Calculated properties

With AM05, we obtain for neutral interstitial fluorine in inverse perovskite LiBaF3 (40-atom supercell, referenced to the pure elements) (remark: doubtful: it includes the strain energy of another functional's geometry) a defect formation energy of 1.28 eV.
With r2SCAN+D3(BJ), we obtain for neutral interstitial fluorine in fluorite-type SrF2 (24-atom host supercell, F-rich regime) (remark: doubtful: it includes the strain energy of another functional's geometry) a defect formation energy of 0.71 eV.
Calculations on a neutral W vacancy in NbWS2Se2 (P3m1) (24-atom cell, from the pure elements) with PET-OMat-S (machine-learned potential) (remark: doubtful: it includes the strain energy of another functional's geometry) yield a defect formation energy of 4.83 eV.
With PBEsol, we obtain for neutral iridium on the scandium site in cubic Laves phase ScIr2 (24-atom host supercell, Ir-rich regime) a defect formation energy of 1.55 eV.
With PBEsol, we obtain for neutral selenium on the palladium site in PtPdTe2Se2 (Pm) (24-atom supercell, referenced to the pure elements) a defect formation energy of 1.18 eV.
Calculations on a neutral missing silicon atom in ordered Si0.5Ge0.5 (Pmma) (Si-rich limit, 32-atom supercell under -1.2% (100) biaxial strain ({110} of the parent cubic lattice)) with RPBE (remark: doubtful: it includes the strain energy of another functional's geometry) yield a defect formation energy of 2.44 eV.
With PBE+D4, we obtain for neutral aluminum on the gallium site in GaAlNAs (P3m1) (36-atom supercell, referenced to the pure elements) (remark: doubtful: it includes the strain energy of another functional's geometry) a defect formation energy of -1.10 eV.
Calculations on neutral interstitial gallium in GaN (+0.75% biaxial (0001) strain, 36-atom supercell, N-rich conditions) with LDA (remark: doubtful: it includes the strain energy of another functional's geometry) yield a defect formation energy of 9.10 eV.